Calculated properties

Ti2ScN3 (space group P-3m1) / r2SCAN / shear modulus 190 GPa / Young's modulus 461 GPa
GaCuZr (space group P63/mmc) / r2SCAN / shear modulus 74 GPa / Young's modulus 187 GPa
CdLiSb (space group P63mc) / r2SCAN / shear modulus 18 GPa / Young's modulus 47 GPa
Ir2AlO6 (space group P42/mnm) / r2SCAN / shear modulus 125 GPa / Young's modulus 325 GPa
NaGe3P3 (space group Pmc21) / r2SCAN / shear modulus 20 GPa / Young's modulus 50 GPa
chalcopyrite ZnGeP2 (space group I-42d) / r2SCAN / shear modulus 55 GPa / Young's modulus 136 GPa
IrB3 (space group P63/mmc) / r2SCAN / shear modulus 128 GPa / Young's modulus 337 GPa
V9NiO15 (space group P-1) / r2SCAN / shear modulus 77 GPa / Young's modulus 209 GPa
MgMnTe2 (space group P-4m2) / r2SCAN / shear modulus 13 GPa / Young's modulus 35 GPa
Rh4SrSi3 (space group P4/mmm) / r2SCAN / shear modulus 66 GPa / Young's modulus 163 GPa
ZrSiO4 (space group I41/amd) / r2SCAN / shear modulus 107 GPa / Young's modulus 276 GPa; vs measured: shear modulus 108.92 GPa (zircon, single crystal, 298 K, Hill average from single-crystal elastic constants, ultrasonic pulse), Young's modulus 207 GPa (zircon, ceramic, sintered, 5-15% porosity)
InCdAgS3 (space group Cc) / r2SCAN+rVV10 / shear modulus 14 GPa / Young's modulus 39 GPa